DFT results

At the optB86b-vdW level, the (100) surface of BaCuAlSi2 in I-4m2 (8.7 Å film) shows a N(E) within ~0.2 eV of EF of 0.345 states/eV per atom. At the BLYP level, Mg1 Pt2 Y1(110) in P4/mmm, #123 (9.8 Å thick layer) shows a N(E) within ~0.2 eV of EF of 0.379 states/eV per atom. According to vdW-DF, La4 Sc1 Y4(100) in I4/mmm, #139 (10.6 Å thick layer) has a N(E) within ~0.2 eV of EF of 2.075 states/eV per atom. At the PBEsol level, Al6 Cu3 Ir1(11-20) in P3m1, #156 (6.2 Å thick layer) (remark: doubtful) shows a N(E) within ~0.2 eV of EF of 0.339 states/eV per atom. At the HSE06 level, Cu1 Pd1 V3(110) in I4mm, #107 (4.2 Å thick layer) shows a N(E) within ~0.2 eV of EF of 0.721 states/eV per atom. According to r²SCAN+rVV10, As2 Ni5(110) in Ibam, #72 (10.3 Å thick layer) has a N(E) within ~0.2 eV of EF of 0.669 states/eV per atom. According to HSE06, the (110) surface of HfTi4C2N3 in I4mm (6.5 Å film) has a N(E) within ~0.2 eV of EF of 0.211 states/eV per atom. According to r²SCAN, Cr1 Mo1(110) in Pm-3m, #221 (10.5 Å thick layer) has a N(E) within ~0.2 eV of EF of 0.837 states/eV per atom. According to r²SCAN+rVV10, Al3 Cu2 Ni2(11-20) in R3m, #160 (4.0 Å thick layer) has a N(E) within ~0.2 eV of EF of 0.834 states/eV per atom. According to PBEsol, Ge1 La1 Ti1(100) in P4/nmm, #129 (8.2 Å thick layer) has a N(E) within ~0.2 eV of EF of 0.945 states/eV per atom, a spin polarization near EF of -8.13 % and a maximum local spin moment of 0.434 μB. At the HSE06 level, the (11-20) surface of WMoGe2 in P-6m2 (11.1 Å film) shows a N(E) within ~0.2 eV of EF of 0.261 states/eV per atom. At the GAM level, a (110) film of Ca1 In4 Zn1 (around 13 Å in thickness, indices relative to the ordered structure's axes, outermost Ca exchanged for Mg) shows a N(E) within ~0.2 eV of EF of 0.408 states/eV per atom. At the PBEsol level, the (001) surface of MnFeGe in Pnma (11.2 Å film) shows a N(E) within ~0.2 eV of EF of 0.603 states/eV per atom, a spin polarization near EF of -38.98 % and a maximum local spin moment of 3.323 μB. At the r²SCAN level, Al4 Ir2 Ni1 Ru1(110) in P4mm, #99 (8.4 Å thick layer) shows a N(E) within ~0.2 eV of EF of 0.435 states/eV per atom. At the r²SCAN+SOC level, Bi7 La3 in Cmmm, #65 shows a N(E) within ~0.2 eV of EF of 0.587 states/eV per atom. According to HLE17, As1 Ta1(10-10) in P6_3/mmc, #194 (14.4 Å thick layer) has a N(E) within ~0.2 eV of EF of 0.664 states/eV per atom. At the HSEsol level, the (110) surface of Ti3W2Zn in P4/mmm (6.7 Å film) shows a N(E) within ~0.2 eV of EF of 0.808 states/eV per atom. At the PBEsol level, a (110) film of Nb1 Ta1 Ti3 (around 10 Å in thickness, indices relative to the ordered structure's axes, outermost Nb exchanged for Sc) shows a N(E) within ~0.2 eV of EF of 1.604 states/eV per atom. At the PBEsol level, the (110) surface of MgHfZrPd in P4mm (6.9 Å film) shows a N(E) within ~0.2 eV of EF of 0.999 states/eV per atom. According to PBEsol, Mg1 Ni2 P2(100) in I4/mmm, #139 (5.7 Å thick layer) has a N(E) within ~0.2 eV of EF of 0.449 states/eV per atom. According to PBEsol+D3, Au3 Ba2 in R-3m, #166 has a N(E) within ~0.2 eV of EF of 0.515 states/eV per atom. At the rVV10 level, Ge1 I1 La1 in P-3m1, #164 shows a N(E) within ~0.2 eV of EF of 0.371 states/eV per atom. According to r²SCAN, Sn2 Ta1(010) in Fddd, #70 (9.8 Å thick layer) has a N(E) within ~0.2 eV of EF of 0.571 states/eV per atom. According to r²SCAN, the (11-20) surface of Hf3RhS6 in R-3 (12.1 Å film) has a N(E) within ~0.2 eV of EF of 0.307 states/eV per atom. At the vdW-DF level, Ni2 Si6 Ti1(10-10) in P-3m1, #164 (6.4 Å thick layer) shows a N(E) within ~0.2 eV of EF of 0.570 states/eV per atom. At the LDA level, Al3 Au1 Ru2(110) in P4/mmm, #123 (4.3 Å thick layer) shows a N(E) within ~0.2 eV of EF of 0.884 states/eV per atom. At the PBEsol level, C1 Sc6 Si2 in Fm-3m, #225 shows a N(E) within ~0.2 eV of EF of 0.940 states/eV per atom, an isotropic shear modulus μ (Hill approximation) of 55.90 GPa, a VRH Young's modulus of 138.8 GPa, an elastic stiffness constant C11 of 149.1 GPa, an elastic stiffness constant C12 of 59.91 GPa and an elastic stiffness constant C44 of 65.00 GPa. At the r²SCAN level, a (001) film of MoCoNi2 (about 8 Å thick ({0001} on the underlying hexagonal axes), with Pt for the outermost Co) shows a N(E) within ~0.2 eV of EF of 0.765 states/eV per atom. According to MS-PBEl, Au4 Pt1 Y5(101) in P4/mmm, #123 (10.4 Å thick layer) has a N(E) within ~0.2 eV of EF of 0.686 states/eV per atom. At the PBEsol level, a (100) film of Ba1 Co1 Mn1 P2 (roughly 8 Å in thickness, outermost Mn sites occupied by Cu) shows a N(E) within ~0.2 eV of EF of 0.640 states/eV per atom, a spin polarization near EF of -21.72 % and a maximum local spin moment of 0.773 μB. At the BEEF-vdW level, Mg1 Mn1 Si1(100) in P4/nmm, #129 (5.7 Å thick layer) shows a N(E) within ~0.2 eV of EF of 0.669 states/eV per atom, a spin polarization near EF of -25.09 % and a maximum local spin moment of 2.761 μB. According to PBEsol, double perovskite La2CoMnO6(010) in P2_1/c, #14 (8.1 Å thick layer) has a N(E) within ~0.2 eV of EF of 0.482 states/eV per atom, a spin polarization near EF of -49.96 % and a maximum local spin moment of 2.887 μB.